ωB97M-V//ωB97X-D3(BJ) predicts that the gas-phase ion-pair formation e⁻ + AuCl(C2H4) → AuCl⁻ + C2H4⁺ + e⁻ (remark: not checked against measurements) has a thermochemical threshold Eth(0 K) of 10.22 eV.